H interstitial near the GeO2–Ge(110) interface, 1.3 Å inside a-GeO2 from interface 2, O coordination number 1 (q = +1) and 1 (q = -1) by r²SCAN (remark: one site in one model; one charge is only metastable; its rebonding leaves an atom further out short of a bond; the H stays a proton, with its electrons on the stack's own atoms; the same calculation in HSE06 missed its lab check) -> transition level above valence band of Ge (+1/0) 0.64 eV